First-principles data

CuLu3S3Te2 in P-62m, +3% biaxial strain in the (10-10) plane by PBE → atomic volume 37 Å³ per atom
BiI6Sb, 2D sheet, +1.6% biaxial strain in its plane by PBEsol → energy relative to the unstrained structure 1.267 meV per atom, mean in-plane 2D stress (positive = tensile) 0.222 N/m
ordered W0.75Mo0.25Si2 in C2/m, at 8 GPa by optB88-vdW → N(E) within ~0.4 eV of E_F 0.121 states/eV per atom
F2MoP2V in P-6m2 by r²SCAN+rVV10 → atomic volume 14 Å³ per atom
Cu8O3S in P-42m by MACE-MPA-0+D3(BJ) (machine-learned potential) (remark: doubtful: it relaxed to a cell whose proportions differ from the given one's by over 8%; without LO-TO splitting) → highest phonon wavenumber at q = 0 (without LO–TO splitting) 596 cm^-1
ordered W0.375Mo0.625N in P3m1, at 4 GPa by PBEsol → atomic volume 10 Å³ per atom
PbTe2Zn in P3m1 by PBEsol → formation enthalpy -0.2 eV atom⁻¹
ordered In0.5Ga0.5SbN2 in R3m by r²SCAN+rVV10 → N(E) within ~0.2 eV of E_F 0.164 states/eV per atom
Co6TaW in P4/mmm by LAK → calculated band gap 0.0 eV
AuPdZn2 in Fm-3m by r2SCAN → N(E) within ~0.2 eV of E_F 0.305 states/eV per atom, mean magnitude of the group velocity on the Fermi surface 11.72 10⁵ m/s
S5SeSn2Ti in P3m1, on the lattice of HfSn2S5Se by PBE → calculated band gap 0.4 eV
Pd5RuGe3 in Amm2 by PBEsol → N(E) within ~0.2 eV of E_F 0.524 states/eV per atom